When the strontium copper zinc silicide Sr₂CuZn₄Si₃ (P4̄m2) is calculated with r2SCAN, the worst-axis resistivity scaling figure of merit ρ0 × λ is 41.1 ×10⁻¹⁶ Ω m².